DFT results

Q: What does rev-vdW-DF2 give for SiFN(CH3)2(ads) → SiN(CH3)2(ads) + F(ads) on Ti5Si3(0001) with mixed Si/Ti termination (remark: the program warned about an electronic state; the barrier may be too low, as DFT didn't follow the whole path)?
A: The Si-F distance in the transition state (breaking bond) is 2.46 Å, the magnitude of the transition state's imaginary frequency (rigid slab) is 115 cm-1, the net Bader charge on the adsorbate in the transition state is -1.07 e and the zero-point correction to the forward barrier is -0.02 eV.